Calculated properties

MnPdTe₄(010) surface in C2/m, 6.0 Å thick layer by HSE06 -> electron work function 4.85 eV
Mo2SeS3, sheet by HSE06 (remark: doubtful) -> ionisation energy 6.39 eV
CoAl5 in P-3m1, (10-10) surface, 9.7 Å film by HSE06 (remark: doubtful: it includes the strain energy of another functional's geometry) -> surface energy σ 1.00 J/m2
Sc₃RuGa₂Al₃ in P31m by r²SCAN -> near-Fermi-level density of states (DOS, window half-width ≈ 0.4 eV) 0.507 states/eV per atom